Simulation summary

Compound  Symmetry  Case  Functional  Calculated band-gap energy [eV]
LuTaO$_{4}$ (lutetium tantalate)  No. 7  -  DFT-LDA  3.6
ScIn$_{3}$O$_{6}$  No. 146  biaxial ε$_{∥}$ = -0.8%, (0001) plane  PBE0  4.3